Computed values

Compound; Symmetry; Functional; Result; measured
tetragonal Al1 Ge1 La1; I4_1md, no. 109; r2SCAN meta-GGA; "mass per unit volume 5.60 g cm⁻³; total density of states (TDOS) at EF 0.11 per eV per atom"; -
double perovskite Ba2CaWO6; Fm-3m, no. 225; DFT (PBE); "mass per unit volume 6.51 g cm⁻³; signed distance to the hull of all other phases (positive above) -54 meV atom⁻¹; cohesive energy Ec 6.09 eV per atom"; -
monoclinic F8 Fe3; C2/m, no. 12; r2SCAN+U+rVV10; "mass per unit volume 3.79 g cm⁻³; signed distance to the hull of all other phases (positive above) 79 meV atom⁻¹"; -
monoclinic Al1 Cs1 S2; C2/c, no. 15; r2SCAN+rVV10; "mass per unit volume 3.09 g cm⁻³; cohesive energy Ec 4.23 eV per atom"; -
cubic Ge1 Li2 Y1; Fm-3m, no. 225; r2SCAN meta-GGA; "mass per unit volume 4.32 g cm⁻³; signed distance to the hull of all other phases (positive above) 232 meV atom⁻¹; cohesive energy Ec 3.17 eV per atom; total density of states (TDOS) at EF 0.30 per eV per atom"; -
orthorhombic B6 Co1 W1 Zr1; Pmma, no. 51; r2SCAN meta-GGA; "mass per unit volume 8.44 g cm⁻³; signed distance to the hull of all other phases (positive above) 77 meV atom⁻¹; cohesive energy Ec 6.65 eV per atom; total density of states (TDOS) at EF 0.34 per eV per atom"; -
monoclinic F2 I2 Sn1; C2/m, no. 12; r2SCAN+rVV10; "mass per unit volume 4.95 g cm⁻³; signed distance to the hull of all other phases (positive above) -15 meV atom⁻¹; cohesive energy Ec 3.19 eV per atom"; -
cubic La1 Rh1; Fm-3m, no. 225; r2SCAN meta-GGA; "mass per unit volume 8.13 g cm⁻³; signed distance to the hull of all other phases (positive above) 166 meV atom⁻¹; cohesive energy Ec 5.33 eV per atom; total density of states (TDOS) at EF 0.17 per eV per atom"; -
orthorhombic Ga1 Pt1 Rh1 Si1 U1; Cmme, no. 67; r2SCAN meta-GGA; "mass per unit volume 11.77 g cm⁻³; signed distance to the hull of all other phases (positive above) 141 meV atom⁻¹; cohesive energy Ec 5.62 eV per atom; total density of states (TDOS) at EF 0.67 per eV per atom"; -
AcRh2P2; I4/mmm; r2SCAN meta-GGA; "mass per unit volume 8.73 g cm⁻³; cohesive energy Ec 5.38 eV per atom; total density of states (TDOS) at EF 0.66 per eV per atom"; -
cubic K1 Rh1 Sn3; Pm-3m, no. 221; r2SCAN meta-GGA; "mass per unit volume 5.84 g cm⁻³; signed distance to the hull of all other phases (positive above) 391 meV atom⁻¹; cohesive energy Ec 3.22 eV per atom; total density of states (TDOS) at EF 1.05 per eV per atom"; -
triclinic Br3 Cs1 Sn1; P-1, no. 2; r2SCAN+rVV10; "mass per unit volume 4.36 g cm⁻³; signed distance to the hull of all other phases (positive above) 6 meV atom⁻¹"; -
orthorhombic Mn1 O3 Se1; Ima2, no. 46; r2SCAN+U; mass per unit volume 3.89 g cm⁻³; -
tetragonal Ge1 Ir1 Li1; P4/nmm, no. 129; r2SCAN meta-GGA; "mass per unit volume 8.95 g cm⁻³; signed distance to the hull of all other phases (positive above) -35 meV atom⁻¹; total density of states (TDOS) at EF 0.23 per eV per atom"; -
Mg2Ag; I4/mmm; r2SCAN meta-GGA; "mass per unit volume 4.48 g cm⁻³; signed distance to the hull of all other phases (positive above) 7 meV atom⁻¹; cohesive energy Ec 2.25 eV per atom; total density of states (TDOS) at EF 0.25 per eV per atom"; -
orthorhombic Co1 Na1 O2; Pna2_1, no. 33; r2SCAN+rVV10; "mass per unit volume 3.63 g cm⁻³; signed distance to the hull of all other phases (positive above) 187 meV atom⁻¹; cohesive energy Ec 4.40 eV per atom"; -
orthorhombic Li2 O5 Si2; C222_1, no. 20; r2SCAN meta-GGA; "mass per unit volume 2.59 g cm⁻³; signed distance to the hull of all other phases (positive above) 53 meV atom⁻¹; cohesive energy Ec 5.75 eV per atom"; Li2 O5 Si2 (amorphous): density 2.347 g/cm³
triclinic Be3 O13 P4; P1, no. 1; r2SCAN meta-GGA; "mass per unit volume 2.40 g cm⁻³; signed distance to the hull of all other phases (positive above) 18 meV atom⁻¹; cohesive energy Ec 5.64 eV per atom"; -
L21 Co2HfGa; -; r2SCAN meta-GGA; "mass per unit volume 11.14 g cm⁻³; signed distance to the hull of all other phases (positive above) -72 meV atom⁻¹; cohesive energy Ec 5.12 eV per atom; total density of states (TDOS) at EF 0.24 per eV per atom"; -
C14 TiMn2; -; r2SCAN meta-GGA; "mass per unit volume 6.16 g cm⁻³; signed distance to the hull of all other phases (positive above) -46 meV atom⁻¹; cohesive energy Ec 3.85 eV per atom; total density of states (TDOS) at EF 0.56 per eV per atom"; -
monoclinic Br4 Cl2 Pd1 V2; C2/m, no. 12; r2SCAN+U+rVV10; "mass per unit volume 4.53 g cm⁻³; signed distance to the hull of all other phases (positive above) 38 meV atom⁻¹"; -
orthorhombic Cr1 Ni1 O5 Sr2; Ima2, no. 46; r2SCAN+U; mass per unit volume 5.21 g cm⁻³; -
Tb3TiBi5; P63/mcm; r2SCAN+rVV10; "mass per unit volume 10.76 g cm⁻³; signed distance to the hull of all other phases (positive above) 52 meV atom⁻¹; total density of states (TDOS) at EF 0.33 per eV per atom"; -
TlNiCoSe2; I-4m2; r2SCAN meta-GGA; "mass per unit volume 7.77 g cm⁻³; signed distance to the hull of all other phases (positive above) 53 meV atom⁻¹; cohesive energy Ec 3.59 eV per atom; total density of states (TDOS) at EF 0.44 per eV per atom"; -